First-principles data

At the PBEsol level, ordered PbZr0.5Ti0.5O3 in No. 25 (under biaxial strain of +1.5% in the (001) plane, other dimensions fixed) shows a strain energy of 5.269 meV atom⁻¹ and a mean in-plane stress σ∥ (positive = tensile) of 4.426 GPa.
According to PET-OMat-S (machine-learned potential), Pd7 Sn3 in No. 12 (under biaxial strain of +3% in the (001) plane, other dimensions fixed) has a strain energy of 24.56 meV atom⁻¹ and a mean in-plane stress σ∥ (positive = tensile) of 7.075 GPa.
At the PET-MAD-S 1.6 (machine-learned potential) level, dimagnesium silicate in No. 164 (biaxial ε∥ = -1.6%, (0001) plane) shows a strain energy of 4.298 meV atom⁻¹ and a mean in-plane stress σ∥ (positive = tensile) of -4.238 GPa.
According to EAM (force field), Ag1 Cu7 in No. 187 (under biaxial strain of +1.5% in the (10-10) plane, other dimensions fixed) has a strain energy of 4.980 meV atom⁻¹ and a mean in-plane stress σ∥ (positive = tensile) of 4.067 GPa.
According to PET-OMAD-S (machine-learned potential), orthorhombic perovskite bismuth indate in No. 33 (+0.8% strain applied along the [010] axis) has a strain energy of 0.322 meV atom⁻¹ and a uniaxial stress (tension positive) of 0.956 GPa.
At the PBEsol level, As3 Pb1 Pd4 Sr2 in No. 115 (biaxial ε∥ = -0.75%, (110) plane) (remark: doubtful) shows a strain energy of 0.878 meV atom⁻¹.
At the PET-OMat-S (machine-learned potential) level, ordered Ge2.5Si1.5C3 in No. 8 (biaxial ε∥ = -2%, (001) plane) shows a strain energy of 10.05 meV atom⁻¹ and a mean in-plane stress σ∥ (positive = tensile) of -6.333 GPa.
At the r2SCAN level, TiGeO4 in I-4 (+1.5% biaxial strain in the (001) plane) shows a strain energy of 0.526 meV atom⁻¹ and a mean in-plane stress σ∥ (positive = tensile) of 0.239 GPa.
At the r2SCAN level, N1 O1 Zr4 in No. 109 (-2% strain applied along the [001] axis) shows a strain energy of 6.498 meV atom⁻¹ and a uniaxial stress (tension positive) of -6.509 GPa.
According to PET-MAD-S 1.6 (machine-learned potential), Al3 B1 N1 P3 in No. 8 (under biaxial strain of +2% in the (010) plane, other dimensions fixed) has a strain energy of 10.19 meV atom⁻¹ and a mean in-plane stress σ∥ (positive = tensile) of 4.987 GPa.
At the PET-OMAD-S+D3(BJ) (machine-learned potential) level, SiN2 in Pa-3 (+1.2% biaxial strain in the (001) plane) shows a strain energy of 5.278 meV atom⁻¹ and a mean in-plane stress σ∥ (positive = tensile) of 9.529 GPa.
According to PBEsol, Al2 Ir1 Mg4 Pt1 in No. 187 (biaxial ε∥ = -2%, (0001) plane) has a strain energy of 11.21 meV atom⁻¹ and a mean in-plane stress σ∥ (positive = tensile) of -5.426 GPa.
According to PBEsol, Nb4VRh5 in P4/mmm (+0.75% biaxial strain in the (001) plane) (remark: doubtful) has a strain energy of 1.891 meV atom⁻¹.
At the r2SCAN-L level, ordered HgBeSe0.5Te1.5 in No. 156 (biaxial ε∥ = +2.4%, (10-10) plane) shows a strain energy of 8.519 meV atom⁻¹ and a mean in-plane stress σ∥ (positive = tensile) of 2.070 GPa.
According to PET-OMat-S (machine-learned potential), CaFeOTe in P21/m (-2% biaxial strain in the (001) plane) has a strain energy of 7.979 meV atom⁻¹ and a mean in-plane stress σ∥ (positive = tensile) of -2.944 GPa.
At the r2SCAN level, Cu3 Sn1 in No. 194 (biaxial ε∥ = -1.2%, (11-20) plane) shows a strain energy of 2.099 meV atom⁻¹ and a mean in-plane stress σ∥ (positive = tensile) of -1.980 GPa.